DFT results

At the PBEsol level, Pb substituting for In (next to 3 Cu, 6 In and 2 Ni) in NiCuIn3 (P3m1) (on 1 of 18 sublattice sites) shows a substitution energy of 0.78 eV.

According to AM05, Cr substituting for Nb in niobium diarsenide (C2/m) (doped with 10% chromium) (remark: doubtful: the moment doesn't fit the electron count, so bands are partly filled on this k-mesh) has a total magnetic moment per cell of 0.782 μ_B and a largest atomic spin magnetic moment of 1.003 μ_B.